When Zn2SnO4 (P4122) with 6.25% Hf substitution for Zn (1.5×10²¹ cm⁻³) (neutral impurity under periodic boundary conditions, site surrounded by 6 O, site-symmetry group 2, cell held at the undoped r2SCAN lattice, without spin-orbit coupling) is calculated with DFT-r2SCAN (remark: not checked against measurements; another form is close in energy, and other methods may prefer it), the shift of the valence band edge on doping (aligned at the host's cores) is -0.100 eV, the spectral weight kept by the valence band edge is 84 %, the share of the valence band edge on Hf is 0.2 %, the shift of the conduction band edge on doping (aligned at the host's cores) is -0.100 eV, the spectral weight kept by the conduction band edge is 99 % and the share of the conduction band edge on Hf is 1.3 %.
We ran TASK on r2SCAN geometries on heavily doped ZnSe (F-43m) with 1.56% substitution of Zn by Al ([Al] = 3.4×10²⁰ cm⁻³) (neutral dopants in a periodic supercell, undoped r2SCAN lattice parameters, without SOC) (remark: not checked against measurements) and found that its shift of the valence band edge on doping (aligned at the host's cores) is -0.030 eV, its spectral weight kept by the valence band edge is 97 %, its share of the valence band edge on Al is 0.0 %, its shift of the conduction band edge on doping (aligned at the host's cores) is -0.053 eV, its spectral weight kept by the conduction band edge is 100 % and its share of the conduction band edge on Al is 0.9 %.
When InAlP2, P-4m2 phase, with 6.25% of P replaced by Te (1.4 × 10^21 cm^-3) (ordered alloy, periodically repeated neutral dopants, lattice constants fixed at the undoped r2SCAN values, no SOC) is calculated with TASK on r2SCAN geometries (remark: not checked against measurements), the shift of the valence band edge on doping (aligned at the host's cores) is -0.070 eV, the spectral weight kept by the valence band edge is 99 % and the share of the valence band edge on Te is 6.8 %.
When Zn2SnO4 (P4122) with 12.5% Zr substitution for Sn (1.5×10²¹ cm⁻³) (neutral dopants in a periodic supercell, undoped r2SCAN lattice parameters, without SOC) is calculated with TASK on r2SCAN geometries (remark: not checked against measurements), the shift of the valence band edge on doping (aligned at the host's cores) is -0.014 eV, the spectral weight kept by the valence band edge is 99 %, the share of the valence band edge on Zr is 0.1 %, the shift of the conduction band edge on doping (aligned at the host's cores) is 0.176 eV, the spectral weight kept by the conduction band edge is 94 % and the share of the conduction band edge on Zr is 0.6 %.
We ran HSE06 on r2SCAN geometries on Fd-3m diamond containing 5.5×10²¹ cm⁻³ of substitutional Te (3.12% of all C sites) (non-SOC calculation, ordered array of charge-neutral dopants, undoped r2SCAN cell parameters, dopant point group 3m) (remark: not checked against measurements; another form is close in energy, and other methods may prefer it) and found that its shift of the valence band edge on doping (aligned at the host's cores) is 0.143 eV, its spectral weight kept by the valence band edge is 83 % and its share of the valence band edge on Te is 11 %.
We ran TASK on r2SCAN geometries on rhombohedral (R3m) InGaZnO4 in which 6.25% of the Zn is replaced by La ([La] = 7.7×10²⁰ cm⁻³) (Ga/Zn layer-ordered crystal, periodic neutral dopants, pristine r2SCAN cell, no SOC) (remark: not checked against measurements) and found that its shift of the valence band edge on doping (aligned at the host's cores) is -0.084 eV, its spectral weight kept by the valence band edge is 86 %, its share of the valence band edge on La is 0.1 %, its shift of the conduction band edge on doping (aligned at the host's cores) is -0.008 eV, its spectral weight kept by the conduction band edge is 97 % and its share of the conduction band edge on La is 0.5 %.
When γ-InSe (R3m) doped with Br on 6.25% of the Se sites (1.1×10²¹ cm⁻³) (layered bulk crystal, neutral dopants repeated periodically, site touching 3 In in the upper half of its layer along z, lattice constants of the undoped crystal (r2SCAN+rVV10), site symmetry 3m, SOC excluded) is calculated with TASK on r2SCAN+rVV10 geometries (remark: not checked against measurements; another form is close in energy, and other methods may prefer it; its carriers are neither clearly free nor bound), the shift of the valence band edge on doping (aligned at the host's cores) is -0.107 eV, the spectral weight kept by the valence band edge is 96 %, the share of the valence band edge on Br is 1.7 %, the spin splitting of the valence band edge (minority minus majority) is 0.030 eV, the shift of the conduction band edge on doping (aligned at the host's cores) is -0.040 eV and the spectral weight kept by the conduction band edge is 79 %.
When Si-doped BP (F-43m, 3.12% of P sites substituted, 1.3×10²¹ cm⁻³) (neutral dopants in a periodic supercell, undoped r2SCAN lattice parameters, without SOC) is calculated with DFT-r2SCAN (remark: not checked against measurements), the shift of the valence band edge on doping (aligned at the host's cores) is 0.162 eV, the spectral weight kept by the valence band edge is 95 %, the share of the valence band edge on Si is 3.4 %, the shift of the conduction band edge on doping (aligned at the host's cores) is 0.073 eV, the spectral weight kept by the conduction band edge is 99 % and the share of the conduction band edge on Si is 0.9 %.
When Zn2SnO4 (P4122) with Mo on 3.12% of the Zn sites (7.7×10²⁰ cm⁻³) (periodic array of neutral dopants, site beside 6 O, at the undoped r2SCAN lattice, no spin-orbit coupling) is calculated with DFT-r2SCAN (remark: not checked against measurements), the shift of the valence band edge on doping (aligned at the host's cores) is -0.026 eV, the spectral weight kept by the valence band edge is 89 %, the share of the valence band edge on Mo is 0.1 %, the spin splitting of the valence band edge (minority minus majority) is 0.006 eV, the shift of the conduction band edge on doping (aligned at the host's cores) is -0.006 eV and the spectral weight kept by the conduction band edge is 97 %.
We ran TASK on r2SCAN geometries on heavily doped InP (F-43m) with 3.12% substitution of P by As ([As] = 6.1×10²⁰ cm⁻³) (periodically repeated neutral impurity, at the pure host's r2SCAN+rVV10 lattice constants, SOC not included) (remark: not checked against measurements) and found that its shift of the valence band edge on doping (aligned at the host's cores) is 0.017 eV, its spectral weight kept by the valence band edge is 100 %, its share of the valence band edge on As is 3.1 %, its shift of the conduction band edge on doping (aligned at the host's cores) is -0.003 eV, its spectral weight kept by the conduction band edge is 100 % and its share of the conduction band edge on As is 1.4 %.
When S-site-doped 2H-MoS2 (P63/mmc) with an atomic ratio Br/(S + Br) of 1% (3.7×10²⁰ cm⁻³) (bulk layered host, neutral dopants in periodic supercell geometry, lattice held at undoped r2SCAN+rVV10 values, site sym. m, w/o SOC) is calculated with LAK on r2SCAN+rVV10 geometries (remark: not checked against measurements; another form is close in energy, and other methods may prefer it), the shift of the valence band edge on doping (aligned at the host's cores) is -0.008 eV, the spectral weight kept by the valence band edge is 99 %, the share of the valence band edge on Br is 0.1 %, the spin splitting of the valence band edge (minority minus majority) is 0.014 eV, the shift of the conduction band edge on doping (aligned at the host's cores) is -0.018 eV and the spectral weight kept by the conduction band edge is 83 %.
We ran LAK on r2SCAN geometries on zinc-blende SiC (3C, F-43m) with 3.12% Se substitution on the Si sublattice (1.5×10²¹ dopants/cm³) (non-SOC calculation, ordered array of charge-neutral dopants, undoped r2SCAN cell parameters, dopant point group -43m) (remark: not checked against measurements; another form is close in energy, and other methods may prefer it) and found that its shift of the valence band edge on doping (aligned at the host's cores) is -0.097 eV, its spectral weight kept by the valence band edge is 99 %, its share of the valence band edge on Se is 0.5 %, its shift of the conduction band edge on doping (aligned at the host's cores) is -0.232 eV, its spectral weight kept by the conduction band edge is 97 % and its share of the conduction band edge on Se is 9.0 %.